Computed values

Q: What does DFT (r2SCAN) give for La4Cu3O4S4 (I-42m)?
A: The magnetic moment is 0.00 Bohr magnetons per atom.

Task: estimate the r2SCAN+rVV10 result for monoclinic potassium yttrium polyphosphate (C2/c).
Answer: magnetic moment 0.00 Bohr magnetons per atom

Task: estimate the DFT (r2SCAN) result for orthorhombic Au13Cu3 (Amm2).
Answer: magnetic moment 0.00 Bohr magnetons per atom

Q: What does DFT (r2SCAN) give for orthorhombic BiCa2Pd2 (Fdd2)?
A: The magnetic moment is 0.00 Bohr magnetons per atom.

Q: What does r2SCAN+U give for cubic Cu3EuO4 (Pm-3n)?
A: The magnetic moment is 0.50 Bohr magnetons per atom.

Task: estimate the rev-vdW-DF2 result for tetragonal AsNaZn (P4/nmm).
Answer: magnetic moment 0.00 Bohr magnetons per atom

Task: estimate the r2SCAN+rVV10 result for AgCd2InS4 (I-42m).
Answer: magnetic moment 0.00 Bohr magnetons per atom

Task: estimate the DFT (r2SCAN) result for orthorhombic BaK2Mg2Pb5 (Immm).
Answer: magnetic moment 0.00 Bohr magnetons per atom

Q: What does HSE06+D3 give for orthorhombic InMg2N4P (Pmn21)?
A: The magnetic moment is 0.00 Bohr magnetons per atom.

Q: What does r2SCAN+rVV10 give for rhombohedral Ca3In4La (R-3m)?
A: The magnetic moment is 0.00 Bohr magnetons per atom.

Q: What does r2SCAN+rVV10 give for orthorhombic Ba2Bi4In3 (Cmce)?
A: The magnetic moment is 0.00 Bohr magnetons per atom.

Task: estimate the DFT (r2SCAN) result for tetragonal AlBCu2Se4 (I-4).
Answer: magnetic moment 0.00 Bohr magnetons per atom

Task: estimate the DFT (r2SCAN) result for monoclinic ordered Sc0.25In0.75N (Cm).
Answer: magnetic moment 0.00 Bohr magnetons per atom

Task: estimate the DFT (r2SCAN) result for cubic AuInLi2 (F-43m).
Answer: magnetic moment 0.00 Bohr magnetons per atom

Q: What does r2SCAN+rVV10 give for orthorhombic Se4Sr2Zr (Pbam)?
A: The magnetic moment is 0.00 Bohr magnetons per atom.

Task: estimate the DFT (r2SCAN) result for LiSrGe2 (Pnma).
Answer: magnetic moment 0.00 Bohr magnetons per atom

Task: estimate the DFT (r2SCAN) result for monoclinic N2Ti5 (C2/c).
Answer: magnetic moment 0.00 Bohr magnetons per atom

Q: What does r2SCAN+rVV10 give for monoclinic (C2H7ON4)(C2N3) (C2/c)?
A: The magnetic moment is 0.00 Bohr magnetons per atom.

Q: What does DFT (r2SCAN) give for monoclinic CsO12P3Th2 (C2/c)?
A: The magnetic moment is 0.00 Bohr magnetons per atom.

Q: What does DFT (r2SCAN) give for HfNiAl (P-62m)?
A: The magnetic moment is 0.00 Bohr magnetons per atom.

Q: What does DFT (r2SCAN) give for hexagonal AgCaSn (P-6m2)?
A: The magnetic moment is 0.00 Bohr magnetons per atom.

Q: What does DFT (r2SCAN) give for tetragonal CsHg2Tl9 (I41/amd)?
A: The magnetic moment is 0.00 Bohr magnetons per atom.

Task: estimate the DFT (r2SCAN) result for tetragonal AsO2Zr2 (I4/mmm).
Answer: magnetic moment 0.00 Bohr magnetons per atom

Task: estimate the DFT (r2SCAN) result for Hf6CoGa2 (P-62m) (remark: the magnetic order is undecided).
Answer: magnetic moment 0.04 Bohr magnetons per atom

Q: What does r2SCAN+rVV10 give for rhombohedral Sb3Sn (R-3m)?
A: The magnetic moment is 0.00 Bohr magnetons per atom.

Task: estimate the DFT (r2SCAN) result for tetragonal PdTi2V (P4/mmm).
Answer: magnetic moment 0.00 Bohr magnetons per atom

Q: What does DFT (r2SCAN) give for monoclinic FeSi2Ti2 (C2/m)?
A: The magnetic moment is 0.00 Bohr magnetons per atom.

Task: estimate the DFT (r2SCAN) result for hexagonal B2Fe6Si (P-62m).
Answer: magnetic moment 1.51 Bohr magnetons per atom

Q: What does DFT (r2SCAN) give for tetragonal Ag2Au4Ba (I4/mmm)?
A: The magnetic moment is 0.00 Bohr magnetons per atom.

Q: What does r2SCAN+rVV10 give for tetragonal N4TaZr4 (I4/m)?
A: The magnetic moment is 0.00 Bohr magnetons per atom.

Q: What does r2SCAN+rVV10 give for tetragonal Ga2GeTe (P-4m2)?
A: The magnetic moment is 0.00 Bohr magnetons per atom.

Q: What does DFT (r2SCAN) give for cubic CuZn7 (Fm-3m)?
A: The magnetic moment is 0.00 Bohr magnetons per atom.